crystal & space group & method & remark & result \\
\hline
TaC & Fm-3m & r²SCAN & not checked against measurements & bulk ballistic conductance per area at 300 K (along [111]) 1.14 ×10¹⁵ S/m² \\
PtAl$_2$ intermetallic & Fm-3m, No. 225 & PBEsol + non-self-consistent spin-orbit coupling on rescaled r²SCAN geometries & not checked against measurements & bulk ballistic conductance per area at 300 K (along [110]) 0.857 ×10¹⁵ S/m² \\